With HSE06, we obtain for SrAg3Al2 (space group P6/mmm) (-1.5% uniaxial strain along [0001]) (remark: doubtful) an energy relative to the unstrained structure of 1.796 meV atom⁻¹. Calculations on the Fe-Pt compound Fe<sub>5</sub>Pt<sub>3</sub> (space group I4/mmm, No. 139) with PBEsol+SOC yield a magnetization M of 1.9 μB per atom.